Computed values

rhombohedral Li2MnO8Ta3 (No. 160) was studied in PBEsol, where its density of states within about 0.4 eV of the Fermi energy equals 0.289 states/eV per atom, its DOS spin polarization near EF equals 5.45 % and its maximum atom-resolved spin moment equals 4.124 μ_B.

A neutral tantalum monovacancy in orthorhombic ordered Ta0.5Nb0.5N (No. 25) (periodic cell with 32 atoms) was studied in AM05, where its density of states within about 0.4 eV of the Fermi energy equals 0.236 states/eV per atom.

Pt substituting for Co in La2FeCoSi2 (P-4m2) (1 in 4) was studied in PBEsol (remark: doubtful: the average over energy may be far from the value at the Fermi level itself, and can even change the other way), where its density of states within about 0.4 eV of the Fermi energy equals 0.613 states/eV per atom.

A zinc-for-silver substitution in rhombohedral Ag2BiCa4Pb (No. 166) (1 out of 8) was studied in PBE (remark: doubtful), where its density of states within about 0.4 eV of the Fermi energy equals 0.262 states/eV per atom.

An arsenic-for-selenium substitution in cubic PdSe2 (No. 205) (1 out of 16) was studied in r²SCAN, where its density of states within about 0.4 eV of the Fermi energy equals 0.535 states/eV per atom.

Within r²SCAN, a neutral Pt vacancy in ZrPtSi2 (Pmc21) (32-atom cell) is found to have a density of states within about 0.4 eV of the Fermi energy of 0.451 states/eV per atom.

F substituting for O (2-fold site) in Ba2LaCu2TaO8 (P4/mmm) (1 in 16) was studied in WC, where its density of states within about 0.4 eV of the Fermi energy equals 0.092 states/eV per atom.

Within PBE, a sulfur-for-carbon substitution (next to 6 Hf) in rhombohedral C4Hf3Nb (No. 166) (1 out of 16) is found to have a density of states within about 0.4 eV of the Fermi energy of 0.226 states/eV per atom.

Within PBEsol, P substituting for As in Ni2Zn2SbAs (P4mm) (1 in 4) is found to have a density of states within about 0.4 eV of the Fermi energy of 0.401 states/eV per atom.

A phosphorus-for-arsenic substitution in rhombohedral ordered In0.5Al0.5As0.5Sb0.5 (No. 160) (1 out of 7) was studied in PBE+D3, where its density of states within about 0.4 eV of the Fermi energy equals 0.074 states/eV per atom.

Within PBE, a neutral Ge vacancy (3-fold site) in SnSi5C4Ge2 (P3m1) (48-atom cell) is found to have a density of states within about 0.4 eV of the Fermi energy of 0.142 states/eV per atom.

Within LDA, neutral hydrogen in an interstitial position in tetragonal SiTa2 (No. 140) (periodic cell with 24 atoms) is found to have a density of states within about 0.4 eV of the Fermi energy of 0.564 states/eV per atom.

tetragonal Cu2Sc (No. 139) was studied in PBE, where its density of states within about 0.4 eV of the Fermi energy equals 0.405 states/eV per atom.

Within GFN1-xTB (tight binding), a neutral tungsten monovacancy in trigonal NbS2Se2W (No. 156) (periodic cell with 24 atoms) is found to have a density of states within about 0.4 eV of the Fermi energy of 0.814 states/eV per atom.

Within PBE, monoclinic ordered Ta0.5Nb0.5P (No. 8) is found to have a density of states within about 0.4 eV of the Fermi energy of 0.221 states/eV per atom.

Within BLYP, N substituting for O in CuO (F-43m) (25% N) is found to have a density of states within about 0.4 eV of the Fermi energy of 0.808 states/eV per atom.

Within LDA, cubic NZr is found to have a density of states within about 0.4 eV of the Fermi energy of 0.330 states/eV per atom.

A tin-for-lithium substitution (site 1 of 2) in orthorhombic Ag2Li3Mg3 (No. 38) (1 out of 12) was studied in PBEsol, where its density of states within about 0.4 eV of the Fermi energy equals 0.355 states/eV per atom.

Within LDA, NbTiS4 (P-6m2) is found to have a density of states within about 0.4 eV of the Fermi energy of 0.594 states/eV per atom.

orthorhombic NiPtSi2 (No. 31) was studied in r²SCAN, where its density of states within about 0.4 eV of the Fermi energy equals 0.275 states/eV per atom.

A neutral B interstitial in WGe2 (I4/mmm) (27-atom cell) was studied in LDA, where its density of states within about 0.4 eV of the Fermi energy equals 0.276 states/eV per atom.

rhombohedral MoN3W2 (No. 155) was studied in revTPSS, where its density of states within about 0.4 eV of the Fermi energy equals 0.544 states/eV per atom.

Within rev-vdW-DF2, a ruthenium-for-molybdenum substitution (site 2 of 2) in trigonal ordered W0.25Mo0.75N (No. 164) (1 out of 12) is found to have a density of states within about 0.4 eV of the Fermi energy of 0.425 states/eV per atom.

Within rSCAN, a neutral carbon monovacancy (next to 4 W) in trigonal C2SiW (No. 156) (periodic cell with 32 atoms) is found to have a density of states within about 0.4 eV of the Fermi energy of 0.272 states/eV per atom.

Within PBE, ZrSeTe (P-6m2) is found to have a density of states within about 0.4 eV of the Fermi energy of 0.525 states/eV per atom.

Within optB88-vdW, SrScB4C4 (P4/m) is found to have a density of states within about 0.4 eV of the Fermi energy of 0.123 states/eV per atom.

A bismuth-for-niobium substitution (site 1 of 2) in trigonal N4Nb2TaZr (No. 156) ((0001)-oriented, in-plane biaxial strain of -2.4%, 1 of 8 sites doped) was studied in LAK, where its density of states within about 0.4 eV of the Fermi energy equals 0.260 states/eV per atom.

Nb2WVO8 (P2/m) was studied in r²SCAN, where its density of states within about 0.4 eV of the Fermi energy equals 0.386 states/eV per atom, its DOS spin polarization near EF equals 33.67 % and its maximum atom-resolved spin moment equals 1.252 μ_B.

Within PBE+D3(BJ), a neutral tellurium monovacancy (next to 3 Nb) in hexagonal ordered Ta0.5Nb0.5Te2 (No. 187) (periodic cell with 24 atoms) (remark: doubtful) is found to have a density of states within about 0.4 eV of the Fermi energy of 0.590 states/eV per atom.

Within LAK, Sb substituting for Se (site 3 of 4) in TiSn3Se8 (C2/m) (12.5% Sb) is found to have a density of states within about 0.4 eV of the Fermi energy of 0.224 states/eV per atom.

Sn substituting for As in CoAs (Pnma) (1 in 16) was studied in r2SCAN+rVV10, where its density of states within about 0.4 eV of the Fermi energy equals 0.442 states/eV per atom, its net magnetic moment of the simulation cell (spin only) equals 4.701 μ_B and its maximum atom-resolved spin moment equals 0.678 μ_B.

Within rev-vdW-DF2, an iridium-for-platinum substitution in tetragonal BaPtSi3 (No. 107) (1 out of 5) is found to have a density of states within about 0.4 eV of the Fermi energy of 0.308 states/eV per atom.